Relaxed structures from a DFT study of CH4 adsorbed on α-cristobalite SiO2(101) with 4.9 OCH3 per nm²

They can include metastable forms and reference structures, such as a clean host or a free molecule. Learned potentials proposed many of the starting structures, and made any amorphous part.

A slab (C9H36O64Si32), relaxed in r2SCAN+rVV10 with the first 40 atoms held:
141
Lattice="12.8567 0 0 -2.0524 12.6918 0 0 0 27" pbc="T T F"
H 7.08 2.814 5
H 3.353 5.987 5
H -0.375 9.16 5
H 8.755 12.333 5
H 1.73 0.184 5.474
H 10.859 3.357 5.474
H 7.132 6.53 5.474
H 3.405 9.703 5.474
O 5.86 1.102 6.332
O 2.133 4.275 6.332
O 11.262 7.448 6.332
O 7.535 10.621 6.332
Si 6.589 2.542 6.355
Si 2.862 5.715 6.355
Si -0.866 8.888 6.355
Si 8.264 12.061 6.355
Si 2.254 0.294 6.843
O 9.267 0.518 6.773
Si 11.383 3.467 6.843
O 5.539 3.691 6.773
Si 7.656 6.64 6.843
O 1.812 6.864 6.773
Si 3.929 9.813 6.843
O 10.941 10.037 6.773
O 0 2.816 6.898
O 9.129 5.989 6.898
O 5.402 9.162 6.898
O 1.675 12.335 6.898
Si 5.232 0.017 7.345
O 2.383 1.84 7.29
Si 1.505 3.19 7.345
O 11.512 5.013 7.29
Si 10.634 6.363 7.345
O 7.785 8.186 7.29
Si 6.907 9.536 7.345
O 4.058 11.358 7.29
O 7.806 2.577 7.414
O 4.078 5.75 7.414
O 0.351 8.923 7.414
O 9.48 12.096 7.414
Si 9.104 1.718 7.843
Si 5.377 4.892 7.845
Si 1.649 8.064 7.842
Si 10.779 11.237 7.844
O 10.406 2.674 7.865
O 6.679 5.848 7.865
O 2.952 9.02 7.865
O -0.775 12.193 7.865
O 5.257 0.65 8.832
O 1.534 3.827 8.83
O 10.659 6.992 8.834
O 6.94 10.181 8.827
O 8.911 1.108 9.324
O 5.19 4.298 9.334
O 1.45 7.455 9.322
O 10.585 10.636 9.328
Si 4.693 0.411 10.324
O 0.194 2.164 10.324
Si 0.966 3.584 10.32
Si 10.098 6.754 10.327
O 5.599 8.506 10.297
Si 6.368 9.928 10.313
O 1.859 11.689 10.338
O 9.322 5.338 10.352
O 3.679 1.597 10.73
O -0.054 4.765 10.724
O 9.081 7.938 10.727
O 5.345 11.104 10.724
Si 9.525 1.285 10.808
Si 5.796 4.477 10.823
Si 2.07 7.636 10.802
Si -1.66 10.813 10.814
O 10.991 0.619 10.91
O 7.26 3.808 10.933
O 3.536 6.967 10.896
O -0.197 10.139 10.915
O 9.673 2.848 11.186
O 5.943 6.038 11.217
O 2.221 9.2 11.178
O -1.506 12.375 11.2
Si 12.505 1.021 11.322
Si 8.78 4.185 11.342
Si 5.046 7.38 11.309
Si 1.32 10.533 11.324
O 5.91 0.447 11.386
O 2.179 3.627 11.387
O 11.315 6.799 11.39
O 7.578 9.965 11.384
O 8.529 0.545 11.842
Si 3.483 2.783 11.818
O 4.795 3.735 11.85
Si -0.236 5.952 11.813
O 1.079 6.899 11.842
Si 8.884 9.124 11.815
O 10.196 10.076 11.847
Si 5.16 12.29 11.813
O -0.252 1.604 12.83
O 5.131 7.998 12.805
O 1.424 11.082 12.844
O 8.889 4.718 12.868
O 3.204 2.233 13.312
O -0.507 5.404 13.309
O 8.603 8.575 13.308
O 4.886 11.744 13.308
H 4.199 0.455 13.717
H 0.66 3.732 13.729
H 9.733 6.879 13.725
H 6.087 10.096 13.726
H 10.394 3.615 13.786
H 2.72 9.778 13.814
H 1.012 0.33 13.876
H 5.17 1.926 13.949
C 9.355 3.91 13.949
H 6.403 6.796 13.918
C 0.028 0.795 13.969
C 5.393 7.21 13.961
C 1.749 10.257 13.96
H 12.126 0.016 14.095
C 4.174 1.492 14.055
H 8.736 3.017 14.067
C 0.486 4.746 14.096
H 1.429 5.299 14.079
H 4.673 6.393 14.057
C 9.583 7.896 14.092
H 10.539 8.428 14.073
H 0.985 9.491 14.117
C 5.881 11.1 14.102
H 6.811 11.677 14.107
H 6.383 4.185 14.357
H 0.021 1.444 14.845
H 5.309 7.861 14.832
H 1.797 10.898 14.84
H 9.288 4.508 14.858
H 3.883 1.53 15.105
H 0.117 4.704 15.121
H 9.217 7.861 15.118
H 5.498 11.035 15.121
C 6.145 4.164 15.419
H 5.064 4.181 15.545
H 6.546 3.256 15.866
H 6.586 5.032 15.906

A slab (C9H36O64Si32), relaxed in r2SCAN+rVV10 with the first 40 atoms held:
141
Lattice="12.8567 0 0 -2.0524 12.6918 0 0 0 27" pbc="T T F"
H 7.08 2.814 5
H 3.353 5.987 5
H -0.375 9.16 5
H 8.755 12.333 5
H 1.73 0.184 5.474
H 10.859 3.357 5.474
H 7.132 6.53 5.474
H 3.405 9.703 5.474
O 5.86 1.102 6.332
O 2.133 4.275 6.332
O 11.262 7.448 6.332
O 7.535 10.621 6.332
Si 6.589 2.542 6.355
Si 2.862 5.715 6.355
Si -0.866 8.888 6.355
Si 8.264 12.061 6.355
Si 2.254 0.294 6.843
O 9.267 0.518 6.773
Si 11.383 3.467 6.843
O 5.539 3.691 6.773
Si 7.656 6.64 6.843
O 1.812 6.864 6.773
Si 3.929 9.813 6.843
O 10.941 10.037 6.773
O 0 2.816 6.898
O 9.129 5.989 6.898
O 5.402 9.162 6.898
O 1.675 12.335 6.898
Si 5.232 0.017 7.345
O 2.383 1.84 7.29
Si 1.505 3.19 7.345
O 11.512 5.013 7.29
Si 10.634 6.363 7.345
O 7.785 8.186 7.29
Si 6.907 9.536 7.345
O 4.058 11.358 7.29
O 7.806 2.577 7.414
O 4.078 5.75 7.414
O 0.351 8.923 7.414
O 9.48 12.096 7.414
Si 9.105 1.718 7.847
Si 5.375 4.891 7.842
Si 1.65 8.064 7.844
Si 10.779 11.237 7.844
O 10.407 2.675 7.865
O 6.679 5.845 7.866
O 2.952 9.021 7.865
O -0.776 12.194 7.865
O 5.263 0.655 8.83
O 1.532 3.825 8.831
O 10.665 6.998 8.831
O 6.937 10.17 8.832
O 8.914 1.125 9.335
O 5.161 4.285 9.321
O 1.458 7.461 9.327
O 10.587 10.63 9.326
Si 4.693 0.398 10.316
O 0.196 2.156 10.323
Si 0.968 3.575 10.322
O 9.357 5.312 10.325
Si 10.108 6.743 10.323
O 5.609 8.489 10.32
Si 6.374 9.912 10.321
O 1.87 11.67 10.308
O 3.671 1.575 10.726
O -0.049 4.755 10.735
O 9.074 7.911 10.732
O 5.345 11.084 10.729
Si 9.517 1.29 10.827
Si 5.787 4.449 10.799
Si 2.074 7.635 10.811
Si -1.659 10.803 10.813
O 10.986 0.631 10.928
O 7.252 3.776 10.865
O 3.539 6.966 10.907
O -0.191 10.139 10.915
O 9.647 2.846 11.244
O 5.944 6.007 11.198
O 2.222 9.197 11.2
O -1.518 12.364 11.201
Si 12.507 1.018 11.328
Si 8.754 4.191 11.311
Si 5.056 7.351 11.32
Si 1.326 10.537 11.318
O 5.906 0.432 11.384
O 2.185 3.611 11.386
O 11.32 6.792 11.389
O 7.588 9.952 11.386
O 8.522 0.527 11.846
Si 3.484 2.76 11.815
O 4.806 3.704 11.843
Si -0.234 5.944 11.822
O 1.081 6.892 11.844
Si 8.89 9.103 11.816
O 10.205 10.051 11.841
Si 5.154 12.273 11.813
O -0.227 1.599 12.834
O 8.779 4.82 12.805
O 5.161 7.923 12.833
O 1.438 11.131 12.821
O 3.212 2.214 13.31
O -0.503 5.408 13.32
O 8.614 8.56 13.312
O 4.871 11.727 13.307
H 4.446 0.593 13.743
H 0.644 3.722 13.73
H 9.761 6.875 13.739
H 6.027 10.045 13.711
H 6.496 6.693 13.842
H 2.677 9.811 13.842
H 0.99 0.269 13.865
H 7.359 3.785 13.92
C 0.036 0.789 13.974
H 9.022 3.153 14.03
C 8.418 4.062 13.952
C 5.494 7.113 13.956
C 1.728 10.336 13.967
H 12.095 0.056 14.128
C 4.22 1.596 14.109
H 5.137 2.192 14.11
C 0.487 4.737 14.098
H 1.438 5.279 14.074
H 4.771 6.301 14.085
C 9.602 7.894 14.099
H 10.553 8.434 14.073
C 5.855 11.053 14.092
H 6.8 11.604 14.093
H 0.931 9.609 14.151
H 0.086 1.447 14.842
H 8.595 4.682 14.832
H 5.474 7.751 14.84
H 1.803 11.007 14.823
H 7.239 1.086 14.946
H 3.841 1.533 15.13
H 0.127 4.699 15.126
H 9.239 7.865 15.126
H 5.478 10.997 15.113
C 7.407 1.327 15.993
H 8.463 1.206 16.228
H 7.107 2.354 16.19
H 6.818 0.655 16.614

A slab (C9H36O64Si32), relaxed in r2SCAN+rVV10 with the first 40 atoms held:
141
Lattice="12.8567 0 0 -2.0524 12.6918 0 0 0 27" pbc="T T F"
H 7.08 2.814 5
H 3.353 5.987 5
H -0.375 9.16 5
H 8.755 12.333 5
H 1.73 0.184 5.474
H 10.859 3.357 5.474
H 7.132 6.53 5.474
H 3.405 9.703 5.474
O 5.86 1.102 6.332
O 2.133 4.275 6.332
O 11.262 7.448 6.332
O 7.535 10.621 6.332
Si 6.589 2.542 6.355
Si 2.862 5.715 6.355
Si -0.866 8.888 6.355
Si 8.264 12.061 6.355
Si 2.254 0.294 6.843
O 9.267 0.518 6.773
Si 11.383 3.467 6.843
O 5.539 3.691 6.773
Si 7.656 6.64 6.843
O 1.812 6.864 6.773
Si 3.929 9.813 6.843
O 10.941 10.037 6.773
O 0 2.816 6.898
O 9.129 5.989 6.898
O 5.402 9.162 6.898
O 1.675 12.335 6.898
Si 5.232 0.017 7.345
O 2.383 1.84 7.29
Si 1.505 3.19 7.345
O 11.512 5.013 7.29
Si 10.634 6.363 7.345
O 7.785 8.186 7.29
Si 6.907 9.536 7.345
O 4.058 11.358 7.29
O 7.806 2.577 7.414
O 4.078 5.75 7.414
O 0.351 8.923 7.414
O 9.48 12.096 7.414
Si 9.103 1.718 7.842
Si 5.377 4.891 7.844
Si 1.65 8.064 7.844
Si 10.779 11.237 7.846
O 10.407 2.672 7.867
O 6.679 5.848 7.865
O 2.952 9.02 7.865
O -0.775 12.194 7.865
O 5.259 0.652 8.831
O 1.536 3.826 8.831
O 10.666 6.997 8.831
O 6.938 10.174 8.83
O 8.889 1.112 9.321
O 5.184 4.29 9.328
O 1.457 7.456 9.326
O 10.589 10.643 9.335
Si 4.694 0.404 10.322
O 0.226 2.144 10.328
Si 0.979 3.574 10.323
O 9.333 5.319 10.318
Si 10.1 6.741 10.319
O 5.594 8.498 10.306
Si 6.367 9.917 10.316
O 1.867 11.677 10.323
O 3.679 1.585 10.734
O -0.053 4.744 10.731
O 9.073 7.916 10.724
O 5.346 11.095 10.726
Si 9.514 1.279 10.8
Si 5.799 4.464 10.812
Si 2.067 7.632 10.812
Si -1.666 10.811 10.827
O 10.98 0.606 10.869
O 7.265 3.795 10.909
O 3.534 6.966 10.918
O -0.198 10.15 10.931
O 9.67 2.837 11.197
O 5.947 6.026 11.202
O 2.21 9.194 11.197
O -1.535 12.368 11.24
Si 12.482 1.021 11.312
Si 8.782 4.181 11.319
Si 5.051 7.366 11.318
Si 1.324 10.539 11.328
O 5.911 0.438 11.385
O 2.191 3.622 11.389
O 11.312 6.78 11.387
O 7.578 9.949 11.386
O 8.532 0.533 11.843
Si 3.493 2.773 11.822
O 4.808 3.721 11.845
Si -0.241 5.934 11.816
O 1.073 6.884 11.842
Si 8.881 9.101 11.812
O 10.194 10.051 11.847
Si 5.159 12.28 11.814
O 12.511 1.643 12.809
O 8.889 4.755 12.831
O 5.165 7.965 12.819
O 1.45 11.118 12.834
O 3.222 2.235 13.319
O -0.517 5.389 13.311
O 8.602 8.547 13.304
O 4.886 11.734 13.31
H 4.377 0.553 13.728
H 0.623 3.702 13.743
H 9.768 6.871 13.706
H 6.119 10.113 13.745
H 10.224 3.526 13.84
H 11.095 0.563 13.887
C 12.145 0.871 13.945
H 6.379 6.634 13.855
H 2.677 9.788 13.855
C 9.224 3.95 13.957
C 5.434 7.171 13.969
C 1.724 10.309 13.973
H 10.72 12.672 14.033
C 4.212 1.566 14.099
H 5.159 2.112 14.083
H 8.499 3.141 14.092
C 0.471 4.723 14.097
H 1.424 5.258 14.066
H 4.628 6.453 14.148
C 9.59 7.878 14.088
H 10.532 8.434 14.089
H 0.927 9.576 14.135
C 5.892 11.116 14.111
H 6.808 11.713 14.114
H 12.283 1.491 14.831
H 9.209 4.592 14.838
H 5.509 7.843 14.824
H 1.782 10.968 14.839
H 9.019 10.654 14.887
H 3.845 1.521 15.125
H 0.112 4.701 15.126
H 9.214 7.819 15.109
H 5.509 11.053 15.13
C 9.009 10.828 15.961
H 8.768 11.869 16.167
H 8.257 10.187 16.418
H 9.987 10.592 16.378

A slab (C9H36O64Si32), relaxed in r2SCAN+rVV10 with the first 40 atoms held:
141
Lattice="12.8567 0 0 -2.0524 12.6918 0 0 0 27" pbc="T T F"
H 7.08 2.814 5
H 3.353 5.987 5
H -0.375 9.16 5
H 8.755 12.333 5
H 1.73 0.184 5.474
H 10.859 3.357 5.474
H 7.132 6.53 5.474
H 3.405 9.703 5.474
O 5.86 1.102 6.332
O 2.133 4.275 6.332
O 11.262 7.448 6.332
O 7.535 10.621 6.332
Si 6.589 2.542 6.355
Si 2.862 5.715 6.355
Si -0.866 8.888 6.355
Si 8.264 12.061 6.355
Si 2.254 0.294 6.843
O 9.267 0.518 6.773
Si 11.383 3.467 6.843
O 5.539 3.691 6.773
Si 7.656 6.64 6.843
O 1.812 6.864 6.773
Si 3.929 9.813 6.843
O 10.941 10.037 6.773
O 0 2.816 6.898
O 9.129 5.989 6.898
O 5.402 9.162 6.898
O 1.675 12.335 6.898
Si 5.232 0.017 7.345
O 2.383 1.84 7.29
Si 1.505 3.19 7.345
O 11.512 5.013 7.29
Si 10.634 6.363 7.345
O 7.785 8.186 7.29
Si 6.907 9.536 7.345
O 4.058 11.358 7.29
O 7.806 2.577 7.414
O 4.078 5.75 7.414
O 0.351 8.923 7.414
O 9.48 12.096 7.414
Si 9.105 1.718 7.846
Si 5.376 4.891 7.842
Si 1.65 8.064 7.844
Si 10.779 11.237 7.844
O 10.407 2.674 7.865
O 6.679 5.846 7.866
O 2.952 9.02 7.865
O -0.775 12.193 7.865
O 5.263 0.653 8.831
O 1.533 3.824 8.832
O 10.667 7.003 8.829
O 6.936 10.17 8.832
O 8.913 1.122 9.333
O 5.169 4.286 9.322
O 1.457 7.463 9.328
O 10.586 10.633 9.327
Si 4.694 0.398 10.318
O 0.196 2.152 10.32
Si 0.968 3.572 10.322
O 9.34 5.318 10.302
Si 10.101 6.744 10.317
O 5.598 8.494 10.317
Si 6.369 9.914 10.32
O 1.872 11.669 10.311
O 3.671 1.574 10.727
O -0.052 4.749 10.734
O 9.072 7.915 10.727
O 5.347 11.091 10.729
Si 9.517 1.292 10.823
Si 5.789 4.454 10.804
Si 2.067 7.634 10.815
Si -1.662 10.804 10.814
O 10.984 0.628 10.926
O 7.254 3.782 10.884
O 3.532 6.965 10.915
O -0.194 10.14 10.916
O 9.655 2.851 11.228
O 5.94 6.013 11.199
O 2.214 9.194 11.209
O -1.52 12.364 11.207
Si 12.504 1.018 11.327
Si 8.763 4.197 11.304
Si 5.05 7.356 11.32
Si 1.323 10.537 11.321
O 5.905 0.434 11.387
O 2.183 3.606 11.388
O 11.309 6.782 11.388
O 7.582 9.949 11.386
O 8.522 0.537 11.847
Si 3.486 2.76 11.816
O 4.803 3.707 11.842
Si -0.243 5.938 11.82
O 1.071 6.889 11.844
Si 8.887 9.104 11.814
O 10.201 10.052 11.841
Si 5.156 12.279 11.815
O -0.234 1.605 12.831
O 8.827 4.828 12.795
O 5.16 7.938 12.829
O 1.431 11.135 12.823
O 3.218 2.212 13.312
O -0.513 5.399 13.317
O 8.613 8.558 13.31
O 4.878 11.727 13.309
H 4.447 0.588 13.745
H 0.652 3.724 13.728
H 9.786 6.893 13.74
H 6.047 10.043 13.668
H 6.429 6.636 13.836
H 0.946 0.241 13.863
H 2.662 9.816 13.855
C 0.012 0.796 13.976
H 9.497 3.301 14.035
H 7.726 3.486 13.951
C 8.68 4.024 13.959
C 5.469 7.141 13.967
C 1.71 10.339 13.971
H 12.047 0.093 14.144
C 4.226 1.593 14.109
H 5.146 2.186 14.104
C 0.477 4.735 14.101
H 1.421 5.289 14.09
H 4.688 6.396 14.148
C 9.609 7.907 14.1
H 10.55 8.464 14.079
H 0.913 9.609 14.145
C 5.864 11.037 14.078
H 6.803 11.598 14.101
H 0.095 1.459 14.838
H 8.708 4.683 14.828
H 5.532 7.806 14.828
H 1.774 11.008 14.829
H 7.173 0.949 15.092
H 3.85 1.534 15.131
H 0.106 4.685 15.125
H 9.241 7.872 15.126
H 5.482 10.947 15.095
H 8.761 1.355 15.771
C 7.697 1.274 15.989
H 7.317 2.242 16.311
H 7.547 0.545 16.782

A slab (C8H32O64Si32), relaxed in r2SCAN+rVV10 with the first 40 atoms held:
136
Lattice="12.8567 0 0 -2.0524 12.6918 0 0 0 27" pbc="T T F"
H 7.08 2.814 5
H 3.353 5.987 5
H -0.375 9.16 5
H 8.755 12.333 5
H 1.73 0.184 5.474
H 10.859 3.357 5.474
H 7.132 6.53 5.474
H 3.405 9.703 5.474
O 5.86 1.102 6.332
O 2.133 4.275 6.332
O 11.262 7.448 6.332
O 7.535 10.621 6.332
Si 6.589 2.542 6.355
Si 2.862 5.715 6.355
Si -0.866 8.888 6.355
Si 8.264 12.061 6.355
Si 2.254 0.294 6.843
O 9.267 0.518 6.773
Si 11.383 3.467 6.843
O 5.539 3.691 6.773
Si 7.656 6.64 6.843
O 1.812 6.864 6.773
Si 3.929 9.813 6.843
O 10.941 10.037 6.773
O 0 2.816 6.898
O 9.129 5.989 6.898
O 5.402 9.162 6.898
O 1.675 12.335 6.898
Si 5.232 0.017 7.345
O 2.383 1.84 7.29
Si 1.505 3.19 7.345
O 11.512 5.013 7.29
Si 10.634 6.363 7.345
O 7.785 8.186 7.29
Si 6.907 9.536 7.345
O 4.058 11.358 7.29
O 7.806 2.577 7.414
O 4.078 5.75 7.414
O 0.351 8.923 7.414
O 9.48 12.096 7.414
Si 9.104 1.718 7.844
Si 5.377 4.891 7.844
Si 1.65 8.064 7.844
Si 10.779 11.237 7.844
O 10.407 2.675 7.865
O 6.679 5.848 7.865
O 2.952 9.02 7.865
O -0.775 12.194 7.865
O 5.26 0.653 8.831
O 1.532 3.827 8.83
O 10.661 7 8.83
O 6.934 10.173 8.831
O 8.911 1.115 9.328
O 5.183 4.288 9.327
O 1.456 7.461 9.327
O 10.586 10.635 9.328
Si 4.69 0.406 10.319
O 0.188 2.161 10.319
Si 0.963 3.579 10.319
O 9.318 5.334 10.319
Si 10.092 6.752 10.319
O 5.591 8.506 10.319
Si 6.365 9.925 10.319
O 1.863 11.679 10.319
O 3.67 1.587 10.724
O -0.057 4.76 10.725
O 9.072 7.933 10.725
O 5.345 11.106 10.725
Si 9.519 1.292 10.815
Si 5.791 4.465 10.814
Si 2.064 7.638 10.814
Si -1.663 10.811 10.815
O 10.984 0.625 10.921
O 7.257 3.796 10.918
O 3.53 6.969 10.919
O -0.197 10.143 10.921
O 9.666 2.854 11.202
O 5.94 6.027 11.201
O 2.213 9.2 11.2
O -1.515 12.373 11.201
Si 12.502 1.023 11.323
Si 8.773 4.195 11.322
Si 5.047 7.367 11.323
Si 1.32 10.54 11.323
O 5.902 0.444 11.387
O 2.175 3.617 11.386
O 11.304 6.79 11.387
O 7.577 9.963 11.387
O 8.52 0.55 11.844
Si 3.48 2.772 11.814
O 4.793 3.723 11.844
Si -0.247 5.945 11.814
O 1.066 6.896 11.844
Si 8.882 9.118 11.814
O 10.196 10.069 11.844
Si 5.155 12.291 11.814
O -0.244 1.608 12.83
O 8.881 4.781 12.829
O 5.156 7.952 12.83
O 1.433 11.125 12.83
O 3.203 2.223 13.307
O -0.523 5.396 13.308
O 8.607 8.569 13.308
O 4.879 11.742 13.308
H 4.385 0.56 13.718
H 0.658 3.733 13.72
H 9.78 6.902 13.723
H 6.057 10.077 13.72
H 2.677 9.804 13.842
H 1.002 0.295 13.851
H 10.116 3.469 13.863
H 6.403 6.643 13.853
C 0.043 0.805 13.97
C 9.153 3.974 13.97
C 5.441 7.147 13.969
C 1.724 10.322 13.969
H 12.112 0.063 14.137
C 4.195 1.566 14.096
H 5.131 2.131 14.098
H 8.366 3.228 14.121
C 0.469 4.74 14.096
H 1.406 5.304 14.095
H 4.657 6.402 14.13
C 9.598 7.911 14.095
H 10.539 8.47 14.088
H 0.932 9.588 14.145
C 5.87 11.084 14.096
H 6.808 11.647 14.094
H 0.096 1.467 14.835
H 9.19 4.632 14.839
H 5.487 7.807 14.836
H 1.792 10.985 14.832
H 3.815 1.505 15.116
H 0.091 4.682 15.117
H 9.224 7.86 15.118
H 5.493 11.026 15.117
